First-principles data

r2SCAN + SOC predicts that La2MnRh3Sb4 (P-4m2) has an anisotropy constant K of -0.17 MJ/m³ and an E_MCA of -0.24 meV per magnetic atom.
HSE predicts that KTlCu2F6 (Fm-3m) has a computed bandgap energy of 2.37 eV.
r²SCAN gives the Mössbauer hyperfine parameters of 197Au in Mn4Pd3Au8 (P4/mmm) a gold quadrupole splitting Δ of 1.26 mm/s, a gold electric field gradient (Vzz) of 11.9 ×10²¹ V/m² and an EFG asymmetry parameter η at the Au site of 0.11.
r2SCAN+U predicts that YMn3(BO3)4 (R3) has a root-mean-square displacement of oxygen along the c axis at 298 K of 0.099 Å and an rms vibrational amplitude of oxygen in a direction perpendicular to c at 298 K of 0.078 Å.
r²SCAN predicts that the Mössbauer hyperfine parameters of 193Ir in Y4IrSe2S (Imma) has an iridium quadrupole splitting Δ of -4.15 mm/s, an iridium electric field gradient (Vzz) of -26.9 ×10²¹ V/m² and an EFG asymmetry parameter η at the Ir site of 0.04.
r²SCAN gives anti-bixbyite magnesium phosphide (absolute temperature 300 K) a frequency at 50% cumulative lattice thermal conductivity of 56 cm^-1 and a frequency at 90% cumulative lattice thermal conductivity of 133 cm^-1.
r²SCAN predicts that Sr3MgIrO6 (R-3c) has a magnitude of ms(Ir) with SOC of 0.12 μ_B and a total spin moment M_spin with spin–orbit coupling (SOC) of 0.23 μB per formula unit.
r²SCAN predicts that the Mössbauer hyperfine parameters of 193Ir in Hf2ZrCoIr2Al3 (Amm2) has an iridium quadrupole splitting Δ of 6.63 mm/s, an iridium electric field gradient (Vzz) of 43.0 ×10²¹ V/m² and an EFG asymmetry parameter η at the Ir site of 0.04.
r2SCAN with HSE06 band edges predicts that antisite magnesium on the mercury sublattice in ordered Mg0.75Hg0.25O (Cmmm) (in equilibrium with the competing phases the host would decompose into) (remark: Its formation energy is below zero at every Fermi level, so either the crystal takes up this defect in bulk, or a competing phase that would limit it isn't listed) has a formation energy (EF = Eg/2) of -0.90 eV.
r2SCAN with HSE06 band edges predicts that La on Ba's site in Ba4TiN4 (P-1) (site 2i at 0.21 0.01 0.06, in equilibrium with the phases into which the crystal would decompose) (remark: further charges may be stable) has a formation energy at the VBM for charge state +1 of -0.85 eV and a formation energy at the VBM for charge state 0 of 0.81 eV.
HSE predicts that F on O's site next to interstitial H in α-quartz GeO2 (P3121) (remark: shallow levels aren't counted) has a highest stable q of 2 e and a lowest stable charge state of 0 e.
r2SCAN + SOC predicts that La2FeC (Immm) has a μ_orb of Fe (spins ∥ [−0.86 0 1]) of 0.031 μ_B.
r²SCAN predicts that Pd5Pt2Zn (Pbam) has a platinum electric field gradient (Vzz) of 1.26 ×10²¹ V/m² and an EFG asymmetry parameter η at the Pt site of 0.47.
HSE predicts that SrCuF6 (R-3m) has a computed bandgap energy of 0.63 eV.
r2SCAN + SOC predicts that NiPt6Al (Fmmm) has an orbital magnetic moment of nickel with spins along c of 0.002 μ_B, an orbital magnetic moment of aluminum with spins along c of -0.003 μ_B, an orbital moment μL of Ni for b-axis magnetisation of 0.017 μ_B and an orbital moment μL of Al for b-axis magnetisation of 0.000 μ_B.
r2SCAN + SOC gives holes in Ba5Bi2O10 (Cc) (remark: The holes are so heavy that they may hop rather than move in bands, which the calculation assumes) a (S²σ/τ)_max at room temperature of 1.5 ×10¹⁰ W/(m K² s), a (S²σ/τ)_max at T = 600 K of 2.5 ×10¹⁰ W/(m K² s) and a (S²σ/τ)_max at T = 900 K of 2.9 ×10¹⁰ W/(m K² s).
r2SCAN+rVV10 with HSE06 band edges predicts that a manganese dopant on a tin site in orthorhombic tin selenide (Pnma) (at the defect's most favorable μ limit) has a formation energy at the VBM for charge state 0 of 0.97 eV.
r2SCAN+rVV10 predicts that the 197Au Mössbauer spectrum of Ba3AuO (C2/m) has a gold quadrupole splitting Δ of 3.03 mm/s, a gold electric field gradient (Vzz) of 28.5 ×10²¹ V/m² and an EFG asymmetry parameter η at the Au site of 0.13.
HSE06 + SOC predicts that holes in Sr2CaPN (P4/mmm) has a (S²σ/τ)_max at room temperature of 5.4 ×10¹⁰ W/(m K² s), a (S²σ/τ)_max at T = 600 K of 18 ×10¹⁰ W/(m K² s) and a (S²σ/τ)_max at T = 900 K of 35 ×10¹⁰ W/(m K² s).
r2SCAN + SOC gives Co2Pt3Zn (P4/mmm) a cobalt orbital moment m_orb for S ∥ a of 0.073 μ_B.
r²SCAN gives Pd3PtAl3Si (R3) a platinum electric field gradient (Vzz) of -3.75 ×10²¹ V/m² and an EFG asymmetry parameter η at the Pt site of 0.00.
r²SCAN predicts that K5OsO6 (C2/m) has an osmium electric field gradient (Vzz) of 18.4 ×10²¹ V/m², an EFG asymmetry parameter η at the Os site of 0.03, a size of the Os NMR quadrupolar coupling CQ of 383 MHz and a highest ν_NQR(Os) of 191 MHz.
r2SCAN + SOC predicts that Mn2Ni3Pt3 (Pmmm) has a manganese orbital moment m_orb for S ∥ a of 0.018 μ_B and an orbital moment μL of Mn for b-axis magnetisation of 0.016 μ_B.
HSE gives a cobalt dopant on a hafnium site in a-HfO2 (remark: this method missed its lab check; a learned potential made the glass) a standard deviation over sites of the vertical charge transition level above the VBM, charge -1 to -2 of 0.48 eV, a standard deviation over sites of the vertical charge transition level above the VBM, charge -2 to -1 of 0.44 eV and a standard deviation over sites of the vertical charge transition level above the VBM, charge -3 to -2 of 0.25 eV.